EAM (force field) run on Ta (space group Im-3m), (001) surface, 6.6 Å film finished: specific surface energy = 2.26 J/m²; vs lab value: Ta (Im-3m): mean surface energy = 2.5 J/m² (solid-vapor, at the melting point)
SevenNet-l3i5 (machine-learned potential) run on MgO (space group Fm-3m), (110) surface, 13.4 Å film finished: specific surface energy = 2.06 J/m²; vs lab value: MgO (Fm-3m): mean surface energy = 1 J/m² (298 K, in vacuum)
PBEsol+D3(BJ) run on zinc-blende GaSb (110), t_film = 6.5 Å (remark: doubtful: it includes the strain energy of another functional's geometry) finished: specific surface energy = 0.85 J/m²
PBE+D3 run on ordered ZnS0.5Se0.5 (10-10) (space group P63mc, no. 186), t_film = 3.4 Å (remark: doubtful: it includes the strain energy of another functional's geometry) finished: specific surface energy = 0.45 J/m²
PET-OMAD-S (machine-learned potential) run on Ge2 Mo1 Si2 Ti1 (100) (space group C2, no. 5), t_film = 6.3 Å finished: specific surface energy = 1.76 J/m²
PET-OMat-S (machine-learned potential) run on TaTe4 (space group P4/mcc), (100) surface, 19.8 Å film finished: specific surface energy = 0.02 J/m²
PBE+D3(BJ) run on rhombohedral Al4C3 (space group R-3m), (11-20) surface, 6.7 Å film (remark: doubtful: it includes the strain energy of another functional's geometry) finished: specific surface energy = 2.20 J/m²
DFT (PBE) run on Si2CGe (space group R3m), (11-20) surface, 5.2 Å film finished: specific surface energy = 0.63 J/m²
LAK run on Al4 Ge1 O8 (001) (space group C2/m, no. 12), t_film = 15.2 Å (remark: doubtful: it includes the strain energy of another functional's geometry) finished: specific surface energy = 1.69 J/m²
MACE-MPA-0 (machine-learned potential) run on wurtzite GaN (space group P63mc), (10-10) surface, 8.4 Å film finished: specific surface energy = 1.49 J/m²
r2SCAN meta-GGA run on C5 Hf1 Si4 (100) (space group I-4, no. 82), t_film = 3.5 Å finished: specific surface energy = 2.80 J/m²
BLYP run on cadmium oxide (CdO) (space group Fm-3m, no. 225), (001) surface, t_film = 9.4 Å (remark: doubtful: it includes the strain energy of another functional's geometry) finished: specific surface energy = 0.28 J/m²; vs lab value: CdO (Fm-3m): mean surface energy = 0.5 J/m² (rough surface enthalpy from heat of dissolution of powder, heat of solution calorimetry)
DFT (PBE) run on potassium palladium chloride (K2PdCl6) (space group Fm-3m, no. 225), (111) surface, t_film = 23.0 Å finished: specific surface energy = 0.06 J/m²
DFT (PBEsol) run on ordered W0.5Mo0.5 (010) (space group Cmme, no. 67), t_film = 4.4 Å finished: specific surface energy = 3.18 J/m²
DFT (PBEsol) run on RhPt (space group P4/mmm), (110) surface, 3.8 Å film finished: specific surface energy = 2.46 J/m²
DFT (PBE) run on zirconium platinum silicide (ZrPtSi) (space group F-43m, no. 216), (110) surface, t_film = 8.6 Å (remark: doubtful: it includes the strain energy of another functional's geometry) finished: specific surface energy = 1.96 J/m²
revPBE run on intermetallic Pd2Ni5 (100) (space group C2/m, no. 12), t_film = 8.3 Å (remark: doubtful: it includes the strain energy of another functional's geometry) finished: specific surface energy = 1.79 J/m²
DFT (PBEsol) run on intermetallic AuCuSn8 (010) (space group C222, no. 21), t_film = 11.6 Å finished: specific surface energy = 0.43 J/m²
r2SCAN meta-GGA run on rhombohedral As (11-20), t_film = 17.1 Å (remark: doubtful: it includes the strain energy of another functional's geometry) finished: specific surface energy = 0.78 J/m²
PET-OMat-S (machine-learned potential) run on C1 Ge4 Si3 Sn2 (010) (space group Imm2, no. 44), t_film = 6.0 Å finished: specific surface energy = 0.86 J/m²
PET-OMAD-S (machine-learned potential) run on K3 S4 Sb1 (001) (space group I-43m, no. 217), t_film = 7.7 Å finished: specific surface energy = 0.23 J/m²
rSCAN run on ordered Si1.5Ge0.5C (010) (space group Cc, no. 9), t_film = 15.1 Å (remark: doubtful: it includes the strain energy of another functional's geometry) finished: specific surface energy = 1.48 J/m²
r2SCAN+rVV10 run on O3-type NaCrS2 (space group R-3m), (11-20) surface, 7.1 Å film (remark: doubtful: it includes the strain energy of another functional's geometry) finished: specific surface energy = 1.06 J/m²
DFT (PBEsol) run on C1 N1 Ta2 (100) (space group Imm2, no. 44), t_film = 4.5 Å finished: specific surface energy = 3.25 J/m²